Calculated properties

Task: estimate the PET-OMat-S (machine-learned potential) result for ordered In₀.₅Ga₀.₅P (space group Cm, monoclinic) (-0.75% strain applied along the [100] axis).
Answer: E_strain 0.388 meV per atom and stress along the uniaxial loading direction (positive for tension) -0.732 GPa